Calculated properties

Task: estimate the DFT-PBEsol result for Sc10Ga3Sb3 (P-62m, hexagonal).
Answer: E_form -0.77 eV per atom

Task: estimate the r2SCAN+rVV10 result for Sr4Cu3Si (Pmm2).
Answer: E_form -0.15 eV per atom

Q: What does DFT-PBEsol give for TiTa (P4/nmm, tetragonal)?
A: The E_form is 0.07 eV per atom.

Task: estimate the DFT (r2SCAN) result for BiZr4Te3 (Pmmn, orthorhombic).
Answer: E_form -0.89 eV per atom

Task: estimate the DFT-PBEsol result for V3Cr2B6 (Cmmm, orthorhombic).
Answer: E_form -0.76 eV per atom

Q: What does r2SCAN+rVV10 give for Ba2Al2Br (P63/mmc, hexagonal)?
A: The E_form is -1.01 eV per atom.

Q: What does r2SCAN+rVV10 give for Mg4CdTe5 (I-4, tetragonal)?
A: The E_form is -0.93 eV per atom.

Task: estimate the PBE0 result for dysprosium aluminate (DyAlO3) (Pnma, orthorhombic).
Answer: E_form -3.50 eV per atom
Measurements on it find a formation enthalpy of -1794.6 kJ/mol (perovskite, 298 K).